Ga<sub>2</sub>BAl<sub>3</sub>N<sub>6</sub> (space group P31m, #157), (0001)-plane biaxial strain: +1%
functional: PET-OMAD-S (machine-learned potential)
volume: 10.0 Å³ per atom